Calculated properties

GaTiCl6, Cl_{Ga}^0 defect in a sheet, supercell of 32 atoms; r2SCAN meta-GGA (remark: doubtful: the cell isn't fully relaxed); net spin moment of the cell 1.845 μB; largest spin moment on one atom 0.720 μB
trigonal PtSSe (P3m1), Bi_{Pt} defect (next to 6 Se), on 1 of 8 sublattice sites; r2SCAN meta-GGA (remark: doubtful: the moment doesn't fit the electron count, so bands are partly filled on this k-mesh); net spin moment of the cell 0.573 μB; largest spin moment on one atom 0.046 μB
rhombohedral CaCN2 (R-3m), v_{Ca}^0 defect, supercell of 32 atoms; r²SCANh (remark: doubtful); net spin moment of the cell 0.500 μB; largest spin moment on one atom 0.044 μB
trigonal Ga4TeSe3 (P3m1), As_{Se} defect (site 2 of 3), dopant: As, 16.7%; HSE06 hybrid DFT (remark: doubtful); net spin moment of the cell 0.125 μB; largest spin moment on one atom 0.030 μB
orthorhombic GeSiO4 (Cmmm), v_{Ge}^0 defect, supercell of 24 atoms; r2SCAN meta-GGA; net spin moment of the cell 3.977 μB; largest spin moment on one atom 0.568 μB
trigonal Al2InP2As (P3m1), S_{P} defect (next to 4 Al), on 1 of 8 sublattice sites; WC (remark: doubtful); net spin moment of the cell 0.004 μB; largest spin moment on one atom 0.000 μB
rhombohedral ZrLi2TeO6 (R3), v_{Zr}^0 defect, supercell of 40 atoms; DFT (PBE); net spin moment of the cell 4 μB; largest spin moment on one atom 0.504 μB
trigonal GaIn2SbAs2 (P3m1), Ge_{Ga} defect (next to 3 As and 1 Sb), on 1 of 6 sublattice sites; PW91 (remark: doubtful); net spin moment of the cell 0.000 μB; largest spin moment on one atom 0.000 μB
trigonal Al2GaPAs2 (P3m1), P_{i}^0 defect, supercell of 24 atoms; DFT-LDA (remark: doubtful: the moment doesn't fit the electron count, so bands are partly filled on this k-mesh); net spin moment of the cell 0.551 μB; largest spin moment on one atom 0.168 μB
wurtzite SnC, v_{Sn}^0 defect, supercell of 36 atoms; DFT (PBEsol) (remark: doubtful: the moment doesn't fit the electron count, so bands are partly filled on this k-mesh); net spin moment of the cell 1.103 μB; largest spin moment on one atom 0.315 μB
H4NF (P63mc), neutral F vacancy, 36-atom cell; r2SCAN meta-GGA; net spin moment of the cell 1 μB; largest spin moment on one atom 0.043 μB
tetragonal Mg2CdO3 (I-4m2), Cu_{Mg} defect, dopant: Cu, 10%; DFT (PBEsol); net spin moment of the cell 1 μB; largest spin moment on one atom 0.719 μB
PbTiO3 (P-1), Sb substituting for Pb, 1 in 8; PBE0 (remark: doubtful); net spin moment of the cell 0.000 μB; largest spin moment on one atom 0.001 μB
MoTe2, Re_{Mo} defect in a sheet, dopant: Re, 14.3%; DFT-LDA (remark: doubtful: the moment doesn't fit the electron count, so bands are partly filled on this k-mesh); net spin moment of the cell 0.539 μB; largest spin moment on one atom 0.134 μB
orthorhombic NiTa2S5 (Cmcm), La_{Ta} defect, dopant: La, 25%; PBE+D3(BJ) (remark: doubtful); net spin moment of the cell 0.190 μB; largest spin moment on one atom 0.060 μB
monoclinic WMoZr2O10 (Cm), N_{O} defect (site 7 of 8), dopant: N, 10%; r2SCAN meta-GGA; net spin moment of the cell 1 μB; largest spin moment on one atom 0.490 μB
rhombohedral CdCsF3 (R-3m), Ca_{Cs} defect, ε_biaxial = +3%, strain plane (111) in the ordered-cell basis, doping level 1/8; DFT (PBE) (remark: doubtful: the moment doesn't fit the electron count, so bands are partly filled on this k-mesh); net spin moment of the cell 0.614 μB; largest spin moment on one atom 0.029 μB
SbNiO3 (R3), neutral Sb-on-Ni antisite (site 1 of 2), 40-atom cell; r²SCAN+rVV10; net spin moment of the cell 1 μB; largest spin moment on one atom 1.578 μB
hexagonal InScO3 (P6_3/mmc), Cd_{In} defect, on 1 of 6 sublattice sites; DFT (PBEsol); net spin moment of the cell 1 μB; largest spin moment on one atom 0.114 μB
Fe4SbAs (P4mm), neutral Sb-on-As antisite, 24-atom cell; DFT (PBEsol) (remark: doubtful); net spin moment of the cell 29.41 μB
orthorhombic RbTl5Cl5Br (Pmmm), v_{Cl}^0 defect (site 1 of 3), supercell of 24 atoms; DFT-LDA (remark: doubtful); net spin moment of the cell 0.000 μB; largest spin moment on one atom 0.000 μB
triclinic Bi2Y2Se3Te3 (P1), Cl_{Se} defect (site 1 of 3), on 1 of 9 sublattice sites; HSE06 hybrid DFT (remark: doubtful); net spin moment of the cell 0.000 μB; largest spin moment on one atom 0.000 μB
tetragonal InSc2YN4 (I-4m2), Zn_{In} defect, doped at 1 in 5, biaxially strained by -0.75% in the (001) plane; HSEsol (remark: doubtful); net spin moment of the cell 0.000 μB; largest spin moment on one atom 0.000 μB
Ge3Si3N8 (Cc), C substituting for N (site 1 of 8), 1 in 16; DFT (PBE); net spin moment of the cell 1 μB; largest spin moment on one atom 0.431 μB